{"formula": "BaMg11Pd", "sg": "C2/m, no. 12", "xc": "r2SCAN", "shear modulus [GPa]": 18.3, "E-modulus [GPa]": 47.4, "Poisson ratio": 0.30, "calculated density [g/cm³]": 2.72, "bulk modulus B [GPa]": 38.5, "universal anisotropy index A^U": 1.8}
{"formula": "Ni21SnB20", "sg": "Pm-3m", "xc": "r2SCAN", "shear modulus [GPa]": 98.8, "E-modulus [GPa]": 256, "Poisson ratio": 0.30, "calculated density [g/cm³]": 7.18, "bulk modulus B [GPa]": 210, "universal anisotropy index A^U": 0.12}
{"formula": "TbHg", "sg": "Pm-3m, no. 221", "xc": "r2SCAN", "shear modulus [GPa]": 27.9, "E-modulus [GPa]": 74.4, "Poisson ratio": 0.33, "calculated density [g/cm³]": 11.7, "bulk modulus B [GPa]": 74.0, "universal anisotropy index A^U": 0.61}
{"formula": "Mg14ZnFeO16", "sg": "Pmmm, no. 47", "xc": "r2SCAN+U", "shear modulus [GPa]": 122, "E-modulus [GPa]": 296, "Poisson ratio": 0.21, "calculated density [g/cm³]": 3.96, "bulk modulus B [GPa]": 169, "universal anisotropy index A^U": 0.12}
{"formula": "TlTiO(PO4)", "sg": "Pna21", "xc": "r2SCAN", "shear modulus [GPa]": 53.1, "E-modulus [GPa]": 133, "Poisson ratio": 0.25, "calculated density [g/cm³]": 5.42, "bulk modulus B [GPa]": 89.6, "universal anisotropy index A^U": 0.06, "experiment": "density 5.41 g/cm³ (single crystal)"}
{"formula": "Ni13Pd2", "sg": "P-1, no. 2", "xc": "r2SCAN", "shear modulus [GPa]": 64.5, "E-modulus [GPa]": 175, "Poisson ratio": 0.35, "calculated density [g/cm³]": 9.52, "bulk modulus B [GPa]": 201, "universal anisotropy index A^U": 0.41}
{"formula": "Ba2NiFe10Sn2O22", "sg": "P-3m1, no. 164", "xc": "r2SCAN+U", "shear modulus [GPa]": 68.4, "E-modulus [GPa]": 178, "Poisson ratio": 0.30, "calculated density [g/cm³]": 5.63, "bulk modulus B [GPa]": 144, "universal anisotropy index A^U": 0.32}
{"formula": "YPdF6", "sg": "P-1", "xc": "r2SCAN", "shear modulus [GPa]": 16.4, "E-modulus [GPa]": 38.4, "Poisson ratio": 0.17, "calculated density [g/cm³]": 4.33, "bulk modulus B [GPa]": 14.2, "universal anisotropy index A^U": 7.0}
{"formula": "TiMn2B4", "sg": "Immm, no. 71", "xc": "r2SCAN", "shear modulus [GPa]": 220, "E-modulus [GPa]": 506, "Poisson ratio": 0.15, "calculated density [g/cm³]": 5.61, "bulk modulus B [GPa]": 238, "universal anisotropy index A^U": 0.11}
{"formula": "InGa3O6", "sg": "P-1, no. 2", "xc": "r2SCAN", "shear modulus [GPa]": 70.2, "E-modulus [GPa]": 184, "Poisson ratio": 0.31, "calculated density [g/cm³]": 6.13, "bulk modulus B [GPa]": 162, "universal anisotropy index A^U": 0.67}
{"formula": "SnCN2", "sg": "P6_3/mmc, no. 194", "xc": "r2SCAN", "shear modulus [GPa]": 17.6, "E-modulus [GPa]": 48.4, "Poisson ratio": 0.37, "calculated density [g/cm³]": 4.01, "bulk modulus B [GPa]": 59.2, "universal anisotropy index A^U": 0.37}
{"formula": "Sr3AlAs3", "sg": "Cmce, no. 64", "xc": "r2SCAN+rVV10", "shear modulus [GPa]": 26.7, "E-modulus [GPa]": 67.5, "Poisson ratio": 0.27, "calculated density [g/cm³]": 4.29, "bulk modulus B [GPa]": 48.0, "universal anisotropy index A^U": 0.12, "experiment": "Sr3AlAs3 (orthorhombic): density 4.29 g/cm³ (200 K, from X-ray cell)"}
{"formula": "Tl5Nb2S4Br9", "sg": "Immm", "xc": "r2SCAN+rVV10", "shear modulus [GPa]": 9.6, "E-modulus [GPa]": 25.4, "Poisson ratio": 0.32, "calculated density [g/cm³]": 5.96, "bulk modulus B [GPa]": 23.6, "universal anisotropy index A^U": 1.8}
{"formula": "Sc2Zn2Al", "sg": "P4/mbm", "xc": "r2SCAN", "shear modulus [GPa]": 38.5, "E-modulus [GPa]": 100, "Poisson ratio": 0.30, "calculated density [g/cm³]": 4.47, "bulk modulus B [GPa]": 83.2, "universal anisotropy index A^U": 7.3}
{"formula": "VFe4Rh", "sg": "Cmmm, no. 65", "xc": "r2SCAN", "shear modulus [GPa]": 86.8, "E-modulus [GPa]": 223, "Poisson ratio": 0.29, "calculated density [g/cm³]": 8.28, "bulk modulus B [GPa]": 173, "universal anisotropy index A^U": 0.60}
{"formula": "NiMnSe2", "sg": "P-3m1, no. 164", "xc": "r2SCAN", "shear modulus [GPa]": 38.1, "E-modulus [GPa]": 98.8, "Poisson ratio": 0.30, "calculated density [g/cm³]": 6.33, "bulk modulus B [GPa]": 81.4, "universal anisotropy index A^U": 0.03}
{"formula": "C4H12Cl4Se2Te", "sg": "P2_1/c, no. 14", "xc": "r2SCAN+rVV10", "shear modulus [GPa]": 5.2, "E-modulus [GPa]": 13.6, "Poisson ratio": 0.31, "calculated density [g/cm³]": 2.51, "bulk modulus B [GPa]": 10.5, "universal anisotropy index A^U": 2.3}
{"formula": "Ti3CuN", "sg": "Pm-3m, no. 221", "xc": "r2SCAN", "shear modulus [GPa]": 111, "E-modulus [GPa]": 276, "Poisson ratio": 0.25, "calculated density [g/cm³]": 5.49, "bulk modulus B [GPa]": 182, "universal anisotropy index A^U": 0.24}
{"formula": "dibarium ferrite", "sg": "Imma, no. 74", "xc": "r2SCAN+U", "shear modulus [GPa]": 54.1, "E-modulus [GPa]": 140, "Poisson ratio": 0.29, "calculated density [g/cm³]": 5.85, "bulk modulus B [GPa]": 113, "universal anisotropy index A^U": 0.40}
{"formula": "C5H6NO7V3", "sg": "P21", "xc": "r2SCAN+rVV10", "shear modulus [GPa]": 11.5, "E-modulus [GPa]": 30.0, "Poisson ratio": 0.30, "calculated density [g/cm³]": 2.36, "bulk modulus B [GPa]": 18.9, "universal anisotropy index A^U": 3.1}
{"formula": "Y2MnPd9", "sg": "P4/mmm, no. 123", "xc": "r2SCAN", "shear modulus [GPa]": 51.9, "E-modulus [GPa]": 139, "Poisson ratio": 0.34, "calculated density [g/cm³]": 10, "bulk modulus B [GPa]": 143, "universal anisotropy index A^U": 0.87}
{"formula": "Cu4TeSe2S", "sg": "I-4", "xc": "r2SCAN", "shear modulus [GPa]": 13.7, "E-modulus [GPa]": 38.8, "Poisson ratio": 0.42, "calculated density [g/cm³]": 5.81, "bulk modulus B [GPa]": 76.9, "universal anisotropy index A^U": 1.6}
{"formula": "Mo2MnGaN", "sg": "P4/mmm, no. 123", "xc": "r2SCAN", "shear modulus [GPa]": 97.9, "E-modulus [GPa]": 254, "Poisson ratio": 0.30, "calculated density [g/cm³]": 8.41, "bulk modulus B [GPa]": 207, "universal anisotropy index A^U": 0.70}
{"formula": "La2B3Cl", "sg": "P-6m2", "xc": "r2SCAN", "shear modulus [GPa]": 49.7, "E-modulus [GPa]": 122, "Poisson ratio": 0.23, "calculated density [g/cm³]": 5.27, "bulk modulus B [GPa]": 73.8, "universal anisotropy index A^U": 0.54}
{"formula": "TaNb14Ge", "sg": "P4/mmm", "xc": "r2SCAN", "shear modulus [GPa]": 35.7, "E-modulus [GPa]": 100, "Poisson ratio": 0.40, "calculated density [g/cm³]": 9.02, "bulk modulus B [GPa]": 174, "universal anisotropy index A^U": 0.50}
{"formula": "Ti5Ge3", "sg": "P6_3/mcm, no. 193", "xc": "r2SCAN", "shear modulus [GPa]": 88.5, "E-modulus [GPa]": 219, "Poisson ratio": 0.24, "calculated density [g/cm³]": 5.92, "bulk modulus B [GPa]": 139, "universal anisotropy index A^U": 0.15}
{"formula": "orthorhombic perovskite sodium nickel fluoride", "xc": "r2SCAN+U", "shear modulus [GPa]": 39.7, "E-modulus [GPa]": 103, "Poisson ratio": 0.29, "calculated density [g/cm³]": 4.08, "bulk modulus B [GPa]": 82.0, "universal anisotropy index A^U": 0.25}
{"formula": "La2Co3NiAs4", "sg": "P-4m2, no. 115", "xc": "r2SCAN", "shear modulus [GPa]": 70.6, "E-modulus [GPa]": 179, "Poisson ratio": 0.26, "calculated density [g/cm³]": 8.03, "bulk modulus B [GPa]": 126, "universal anisotropy index A^U": 0.17}
{"formula": "VCr3Mn2", "sg": "Cm, no. 8", "xc": "r2SCAN", "shear modulus [GPa]": 76.7, "E-modulus [GPa]": 176, "Poisson ratio": 0.15, "calculated density [g/cm³]": 6.51, "bulk modulus B [GPa]": 83.9, "universal anisotropy index A^U": 0.18}
{"formula": "ZnMnIrO6", "sg": "P-31c, no. 163", "xc": "r2SCAN+U", "shear modulus [GPa]": 69.2, "E-modulus [GPa]": 181, "Poisson ratio": 0.31, "calculated density [g/cm³]": 7.23, "bulk modulus B [GPa]": 147, "universal anisotropy index A^U": 0.88}
{"formula": "CsGaSe2-mC64", "xc": "r2SCAN+rVV10", "shear modulus [GPa]": 13.3, "E-modulus [GPa]": 34.4, "Poisson ratio": 0.29, "calculated density [g/cm³]": 4.75, "bulk modulus B [GPa]": 27.7, "universal anisotropy index A^U": 0.79}
{"formula": "MgMnCrS4", "sg": "C2/c, no. 15", "xc": "r2SCAN", "shear modulus [GPa]": 28.7, "E-modulus [GPa]": 77.0, "Poisson ratio": 0.34, "calculated density [g/cm³]": 3.23, "bulk modulus B [GPa]": 79.4, "universal anisotropy index A^U": 1.2}